1. the reaction CN* → C* + N* on Mo(110) precovered with 10.7 O per nm², 1.12 nm² cell: harmonic transition-state theory on rev-vdW-DF2 (remark: this method missed its lab check on clean surfaces' barriers; the layer rearranges into a higher form than its reference, and a lower one may exist; the layer has a lower arrangement that the search missed; the barrier may be far too high, as the path may not begin at the reactant's lowest pose; the surface itself rearranges) log10 of the reverse rate constant in s⁻¹ at 300 °C, per site at unit coverages -8.1